Computed values

Task: estimate the r²SCAN ΔSCF result for an In atom (with a share of the trapped electrons; neighbours O at 2.12, 2.24, 2.30, 2.47 and 2.52 Å; nearest metal In at 3.07 Å; 2.64 Å from the defect) at interstitial H (charge -1; as a hydroxyl; nearest metals In at 2.3 Å, Zn at 2.5 Å, In at 2.6 Å, Zn at 2.8 Å and In at 2.9 Å) in amorphous In-Ga-Zn-O (In:Ga:Zn = 4:2:3) (remark: not checked against measurements; a learned potential made the glass; metals trap two of the electrons, and in HSE06 such forms are almost never as stable as charge +1; includes a lasting rearrangement of the glass; without the cell's charged background, about 0.2 eV higher per unit of positive charge).
Answer: In 3d BE shift vs. mean In BE of the defect-free film -0.20 eV

Q: What does HSE06 ΔSCF on r²SCAN geometries give for the metal atom (of those within 4 Å) whose 1s level changes most at an O vacancy (charge +2) in amorphous InGaZnO4 (remark: not checked against measurements; a learned potential made the glass; without the cell's charged background, about 0.2 eV higher per unit of positive charge; some sites include a lasting rearrangement of the glass)?
A: The avg. ΔBE(In 3d) (8 sites bonded to 4 O, vs. mean In BE of the defect-free film) is 0.57 eV, the avg. ΔBE(In 3d) (13 sites bonded to 5 O, vs. mean In BE of the defect-free film) is 0.39 eV, the ΔE_B(Zn 2p) relative to the Zn average in the defect-free film (mean of 32 sites where the atom is Zn) is 0.57 eV, the Zn 2p XPS binding-energy shift from the element's average in the defect-free film (lowest of 32 sites occupied by Zn) is -0.75 eV, the XPS binding-energy shift of Zn 2p from the zinc average in the defect-free film (highest value among 32 sites where the probed atom is Zn) is 1.28 eV and the avg. ΔBE(Zn 2p) (12 sites bonded to 3 O, vs. mean Zn BE of the defect-free film) is 0.86 eV.